HSEsol run on V-Rh compound VRh8 (I4/mmm), (110) facet, 11.3 Å film (remark: doubtful: it includes the strain energy of another functional's geometry) finished: surface formation energy = 2.74 J/m2
PBEsol run on O4 Si1 Sr2 (001) (Fddd), 6.4 Å film finished: surface formation energy = 0.73 J/m2
r2SCAN run on Sr-Zn-Bi compound Sr6ZnBi2 (P-62m), (10-10) facet, 15.3 Å film finished: surface formation energy = 0.41 J/m2
r2SCAN+SOC run on titanium molybdenum carbide (TiMoC) (I41md), (110) facet, 6.0 Å film finished: surface formation energy = 2.91 J/m2
PBEsol run on HfN (P63/mmc), (11-20) surface, 6.3 Å film finished: surface formation energy = 2.81 J/m2
vdW-DF-C09 run on rubidium lithium selenide (RbLiSe) (P4/nmm), (100) facet, 20.5 Å film (remark: doubtful: it includes the strain energy of another functional's geometry) finished: surface formation energy = 0.53 J/m2
HSE06 run on Ti-Mo-Al compound Ti3Mo3Al2 (R32), (10-10) facet, 6.1 Å film (remark: doubtful: it includes the strain energy of another functional's geometry) finished: surface formation energy = 2.40 J/m2
PBEsol run on Fe-Co-Ni compound FeCo2Ni2 (I4mm), (110) facet, 3.5 Å film finished: surface formation energy = 2.78 J/m2
HSE06 run on beryllium mercury zinc sulfide (BeHgZn2S4) (R3m), (11-20) facet, 3.8 Å film finished: surface formation energy = 0.21 J/m2
HSE06 run on ZnReF6 (R-3), (11-20) surface, 5.2 Å film finished: surface formation energy = 0.74 J/m2
MS1 run on Mg-La-In compound Mg2La3In (P4/mmm), (110) facet, 5.5 Å film (remark: doubtful: it includes the strain energy of another functional's geometry) finished: surface formation energy = 0.81 J/m2
r2SCAN run on TiWO5 (Cm), (010) surface, 7.6 Å film finished: surface formation energy = 0.59 J/m2